At the DFT-LDA level, a 2D sheet of hexagonal graphite (carbon) (5 layers) (remark: doubtful) shows a cleavage energy Ecl of 0.20 J m-2.